Crystal, Case, Functional, Remark, Result
non-crystalline In–Ga–Zn oxide with [In]:[Ga]:[Zn] = 2:2:1, "11 O atoms (those within 4 Å of the defect) at interstitial H (charge -1; as H on metal; nearest metals Ga at 1.8 Å, In at 1.9 Å, Ga at 2.8 Å, In at 3.1 Å and In at 3.3 Å)", r2SCAN meta-GGA, "not checked against measurements; a learned potential made the glass; usually not the lowest form at this charge; without the cell's charged background, about 0.2 eV higher per unit of positive charge", mean initial-state O 1s binding-energy shift (relative to the same atoms without the defect) -0.24 eV
"a-InGaZnO4 (low density, 5.24 g/cc)", "11 non-hydroxyl O atoms (those within 4 Å of the defect) at interstitial H (charge -1; as a hydroxyl; nearest metals In at 2.4 Å, In at 2.5 Å, Zn at 2.6 Å, Zn at 2.8 Å and Ga at 3.1 Å)", r2SCAN meta-GGA, "not checked against measurements; a learned potential made the glass; metals trap two of the electrons, and in HSE06 such forms are almost never as stable as charge +1; includes a lasting rearrangement of the glass; without the cell's charged background, about 0.2 eV higher per unit of positive charge", mean initial-state O 1s binding-energy shift (relative to the same atoms without the defect) -0.23 eV
amorphous In-Zn mixed oxide with a molar In-to-Zn ratio of 1:3, "13 O atoms (those within 4 Å of the defect) at an O vacancy holding one H (charge -1; as H on metal; the missing O was bonded to 1 In and 3 Zn; nearest metals Zn at 2.0 Å, Zn at 2.1 Å, Zn at 2.4 Å, In at 2.5 Å and Zn at 3.1 Å)", r2SCAN meta-GGA, "not checked against measurements; a learned potential made the glass; it may ionize in a larger cell; metals trap two of the electrons, and in HSE06 such forms are almost never as stable as charge +1; includes a lasting rearrangement of the glass; without the cell's charged background, about 0.2 eV higher per unit of positive charge", mean initial-state O 1s binding-energy shift (relative to the same atoms without the defect) 0.09 eV
non-crystalline In–Ga–Zn oxide with [In]:[Ga]:[Zn] = 1:4:1, "12 O atoms (those within 4 Å of the defect) at an O vacancy (charge 0; the missing O was bonded to 1 In and 1 Ga; nearest metals Ga at 1.6 Å, In at 1.7 Å, Ga at 2.8 Å, Zn at 3.0 Å and Ga at 3.7 Å)", r2SCAN meta-GGA, not checked against measurements; a learned potential made the glass, mean initial-state O 1s binding-energy shift (relative to the same atoms without the defect) 0.00 eV
non-crystalline In–Ga–Zn oxide with [In]:[Ga]:[Zn] = 1:1:4, "19 O atoms (those within 4 Å of the defect) at an O vacancy holding one H (charge -1; as H on metal; the missing O was bonded to 4 Zn; nearest metals Zn at 1.5 Å, Zn at 1.7 Å, In at 2.1 Å, Zn at 2.7 Å and Zn at 3.3 Å)", r2SCAN meta-GGA, "not checked against measurements; a learned potential made the glass; it may ionize in a larger cell; metals trap two of the electrons, and in HSE06 such forms are almost never as stable as charge +1; without the cell's charged background, about 0.2 eV higher per unit of positive charge", mean initial-state O 1s binding-energy shift (relative to the same atoms without the defect) -0.14 eV
ZrO2/SiO2 (IL)/Si(001), model's 2 O atoms bonded to two Si and one Zr in the amorphous SiO2 on the channel's lower face in a stack, PBEsol on HSE06 geometries, atoms' shifts narrowly missed their lab check; one small model of the interface; includes this model's interface dipole, mean initial-state O 1s binding-energy shift (relative to the mean line inside the amorphous SiO2 on the channel's upper face) 0.75 eV; lowest initial-state O 1s binding-energy shift (relative to the mean line inside the amorphous SiO2 on the channel's upper face) 0.70 eV; highest initial-state O 1s binding-energy shift (relative to the mean line inside the amorphous SiO2 on the channel's upper face) 0.81 eV
non-crystalline In–Ga–Zn oxide with [In]:[Ga]:[Zn] = 1:3:6, "13 O atoms (those within 4 Å of the defect) at an O vacancy holding one H (charge +1; as H on metal; the missing O was bonded to 1 In and 2 Zn; nearest metals Zn at 1.9 Å, In at 2.1 Å, Zn at 2.4 Å, Zn at 3.0 Å and Zn at 3.0 Å)", r2SCAN meta-GGA, "not checked against measurements; a learned potential made the glass; without the cell's charged background, about 0.2 eV higher per unit of positive charge", mean initial-state O 1s binding-energy shift (relative to the same atoms without the defect) 0.20 eV
monoclinic HfO2(010) between Pt(111) electrodes, model's 4 O atoms bonded to three Hf and one Pt in the monoclinic HfO2(010) in a stack, PBEsol on r2SCAN geometries, atoms' shifts narrowly missed their lab check; one small model of the interface; the shift's zero is unsure by a few tenths of an eV, mean initial-state O 1s binding-energy shift (relative to the mean line 3 to 5.5 Å from the metal in the monoclinic HfO2(010)) 0.49 eV; lowest initial-state O 1s binding-energy shift (relative to the mean line 3 to 5.5 Å from the metal in the monoclinic HfO2(010)) 0.33 eV; highest initial-state O 1s binding-energy shift (relative to the mean line 3 to 5.5 Å from the metal in the monoclinic HfO2(010)) 0.59 eV
a-Al2O3 on a-InGaZn4O7, model's 5 O atoms bonded to three Al and one Zn in the amorphous Al2O3 in a stack, PBEsol on HSE06 geometries, atoms' shifts narrowly missed their lab check; one small model of the interface; includes this model's interface dipole, mean initial-state O 1s binding-energy shift (relative to the mean line inside the amorphous InGaZn4O7) -0.61 eV; lowest initial-state O 1s binding-energy shift (relative to the mean line inside the amorphous InGaZn4O7) -0.92 eV; highest initial-state O 1s binding-energy shift (relative to the mean line inside the amorphous InGaZn4O7) -0.31 eV
amorphous In-Ga-Zn oxide (In:Ga:Zn = 2:1:1), "18 non-hydroxyl O atoms (those within 4 Å of the defect) at an O vacancy holding two H (charge +2; as one H on metal and a hydroxyl; the missing O was bonded to 2 In and 2 Zn; nearest metals Zn at 1.9 Å, In at 2.2 Å, In at 2.2 Å, Zn at 2.6 Å and Zn at 3.5 Å)", r2SCAN meta-GGA, "not checked against measurements; a learned potential made the glass; without the cell's charged background, about 0.2 eV higher per unit of positive charge", mean initial-state O 1s binding-energy shift (relative to the same atoms without the defect) 0.19 eV
m-phase HfO2(010) film between TiN(001) contacts with 3.7 added oxygen atoms per square nanometer, model's 20 O atoms bonded to two Hf and one Ti in the monoclinic HfO2(010) in a stack, PBEsol on r2SCAN geometries, atoms' shifts narrowly missed their lab check; one small model of the interface; the shift's zero is unsure by a few tenths of an eV, mean initial-state O 1s binding-energy shift (relative to the mean line 3 to 5.5 Å from the metal in the monoclinic HfO2(010)) 0.01 eV; lowest initial-state O 1s binding-energy shift (relative to the mean line 3 to 5.5 Å from the metal in the monoclinic HfO2(010)) -0.15 eV; highest initial-state O 1s binding-energy shift (relative to the mean line 3 to 5.5 Å from the metal in the monoclinic HfO2(010)) 0.17 eV
non-crystalline In–Ga–Zn oxide with [In]:[Ga]:[Zn] = 5:1:6, "10 non-hydroxyl O atoms (those within 4 Å of the defect) at interstitial H (charge -1; as a hydroxyl; nearest metals Zn at 2.4 Å, In at 2.6 Å, In at 2.8 Å, In at 2.9 Å and In at 3.1 Å)", r2SCAN meta-GGA, "not checked against measurements; a learned potential made the glass; metals trap two of the electrons, and in HSE06 such forms are almost never as stable as charge +1; includes a lasting rearrangement of the glass; without the cell's charged background, about 0.2 eV higher per unit of positive charge", mean initial-state O 1s binding-energy shift (relative to the same atoms without the defect) -0.15 eV
amorphous In-Zn mixed oxide with a molar In-to-Zn ratio of 1:1, "19 non-hydroxyl O atoms (those within 4 Å of the defect) at an O vacancy holding two H (charge +2; as one H on metal and a hydroxyl; the missing O was bonded to 3 In and 1 Zn; nearest metals Zn at 1.9 Å, In at 2.2 Å, In at 2.2 Å, In at 2.7 Å and Zn at 3.3 Å)", r2SCAN meta-GGA, "not checked against measurements; a learned potential made the glass; the structure isn't a minimum in HSE06; without the cell's charged background, about 0.2 eV higher per unit of positive charge", mean initial-state O 1s binding-energy shift (relative to the same atoms without the defect) 0.17 eV
amorphous In-Zn mixed oxide with a molar In-to-Zn ratio of 2:1, "14 non-hydroxyl O atoms (those within 4 Å of the defect) at interstitial H (charge +1; as a hydroxyl; nearest metals Zn at 2.3 Å, In at 2.6 Å, In at 2.7 Å, In at 2.8 Å and In at 2.8 Å)", r2SCAN meta-GGA, "not checked against measurements; a learned potential made the glass; without the cell's charged background, about 0.2 eV higher per unit of positive charge", mean initial-state O 1s binding-energy shift (relative to the same atoms without the defect) 0.15 eV
amorphous In-Zn mixed oxide with a molar In-to-Zn ratio of 1:5, "11 O atoms (those within 4 Å of the defect) at an O vacancy holding one H (charge -1; as H on metal; the missing O was bonded to 4 Zn; nearest metals Zn at 1.8 Å, Zn at 1.9 Å, Zn at 2.4 Å, Zn at 2.6 Å and Zn at 3.2 Å)", r2SCAN meta-GGA, "not checked against measurements; a learned potential made the glass; it may ionize in a larger cell; metals trap two of the electrons, and in HSE06 such forms are almost never as stable as charge +1; without the cell's charged background, about 0.2 eV higher per unit of positive charge", mean initial-state O 1s binding-energy shift (relative to the same atoms without the defect) -0.07 eV
amorphous HfO2 between W(110) electrodes with 6.2 more O per nm², model's 13 O atoms bonded to three W and one Hf in the amorphous HfO2 in a stack, PBEsol on r2SCAN geometries, "atoms' shifts narrowly missed their lab check; one small model of the interface; the stack has a lower, rebuilt form; the shift's zero is unsure by a few tenths of an eV", mean initial-state O 1s binding-energy shift (relative to the mean line 3 to 5.5 Å from the metal in the amorphous HfO2) 0.87 eV; lowest initial-state O 1s binding-energy shift (relative to the mean line 3 to 5.5 Å from the metal in the amorphous HfO2) 0.48 eV; highest initial-state O 1s binding-energy shift (relative to the mean line 3 to 5.5 Å from the metal in the amorphous HfO2) 1.33 eV
amorphous In-Ga-Zn oxide (In:Ga:Zn = 3:1:1), "98 O atoms, defect-free, quenched sample 1", r2SCAN meta-GGA, not checked against measurements; a learned potential made the glass, "mean initial-state O 1s binding-energy shift (of the 3 bonded to 1 In and 3 Zn, relative to the mean of all) 0.01 eV"
amorphous HfO2 layer between (001)-oriented Ti3AlC electrodes, model's 4 O atoms bonded to three Hf and one Al in the amorphous HfO2 in a stack, PBEsol on r2SCAN geometries, atoms' shifts narrowly missed their lab check; one small model of the interface; the stack's own moments are left out; the shift's zero is unsure by a few tenths of an eV, mean initial-state O 1s binding-energy shift (relative to the mean line 3 to 5.5 Å from the metal in the amorphous HfO2) 0.10 eV; lowest initial-state O 1s binding-energy shift (relative to the mean line 3 to 5.5 Å from the metal in the amorphous HfO2) -0.20 eV; highest initial-state O 1s binding-energy shift (relative to the mean line 3 to 5.5 Å from the metal in the amorphous HfO2) 0.40 eV
non-crystalline In–Ga–Zn oxide with [In]:[Ga]:[Zn] = 4:2:3, "18 non-hydroxyl O atoms (those within 4 Å of the defect) at an O vacancy holding two H (charge +2; as one H on metal and a hydroxyl; the missing O was bonded to 1 In, 1 Ga and 2 Zn; nearest metals Ga at 1.8 Å, Zn at 2.1 Å, In at 2.5 Å, Zn at 2.9 Å and Zn at 3.5 Å)", r2SCAN meta-GGA, "not checked against measurements; a learned potential made the glass; without the cell's charged background, about 0.2 eV higher per unit of positive charge", mean initial-state O 1s binding-energy shift (relative to the same atoms without the defect) 0.20 eV
non-crystalline In–Ga–Zn oxide with [In]:[Ga]:[Zn] = 3:2:1, "12 O atoms (those within 4 Å of the defect) at an O vacancy (charge +2; the missing O was bonded to 2 In and 2 Ga; nearest metals In at 2.2 Å, Ga at 2.2 Å, Ga at 2.3 Å, In at 2.4 Å and In at 3.0 Å)", r2SCAN meta-GGA, "not checked against measurements; a learned potential made the glass; includes a lasting rearrangement of the glass; without the cell's charged background, about 0.2 eV higher per unit of positive charge", mean initial-state O 1s binding-energy shift (relative to the same atoms without the defect) 0.05 eV
layer of (100)-oriented o-Hf0.5Zr0.5O2 with an amorphous SiO2 underlayer, model's 5 O atoms bonded to one Hf and one Si in the amorphous SiO2 in a stack, PBEsol on HSE06 geometries, atoms' shifts narrowly missed their lab check; one small model of the interface; the alloy is an ordered stand-in; includes this model's interface dipole, mean initial-state O 1s binding-energy shift (relative to the mean line inside the orthorhombic Hf0.5Zr0.5O2) -0.81 eV; lowest initial-state O 1s binding-energy shift (relative to the mean line inside the orthorhombic Hf0.5Zr0.5O2) -1.06 eV; highest initial-state O 1s binding-energy shift (relative to the mean line inside the orthorhombic Hf0.5Zr0.5O2) -0.39 eV
non-crystalline Ga2O3, "14 O atoms (those within 4 Å of the defect) at an O vacancy (charge 0; the missing O was bonded to 3 Ga; nearest metals Ga at 1.5 Å, Ga at 1.7 Å, Ga at 2.0 Å, Ga at 2.8 Å and Ga at 3.1 Å)", r2SCAN meta-GGA, not checked against measurements; a learned potential made the glass, mean initial-state O 1s binding-energy shift (relative to the same atoms without the defect) 0.06 eV
amorphous Ga-Zn oxide (Ga:Zn = 5:1), "22 O atoms (those within 4 Å of the defect) at an O vacancy holding one H (charge -1; as H on metal; the missing O was bonded to 2 Ga and 2 Zn; nearest metals Ga at 1.4 Å, Ga at 1.7 Å, Ga at 2.1 Å, Ga at 3.0 Å and Ga at 3.6 Å)", r2SCAN meta-GGA, "not checked against measurements; a learned potential made the glass; metals trap two of the electrons, and in HSE06 such forms are almost never as stable as charge +1; without the cell's charged background, about 0.2 eV higher per unit of positive charge", mean initial-state O 1s binding-energy shift (relative to the same atoms without the defect) -0.13 eV
non-crystalline In2O3, "11 non-hydroxyl O atoms (those within 4 Å of the defect) at interstitial H (charge -1; as a hydroxyl; nearest metals In at 2.6 Å, In at 2.7 Å, In at 2.7 Å, In at 2.8 Å and In at 2.9 Å)", r2SCAN meta-GGA, "not checked against measurements; a learned potential made the glass; it may ionize in a larger cell; metals trap two of the electrons, and in HSE06 such forms are almost never as stable as charge +1; without the cell's charged background, about 0.2 eV higher per unit of positive charge", mean initial-state O 1s binding-energy shift (relative to the same atoms without the defect) -0.01 eV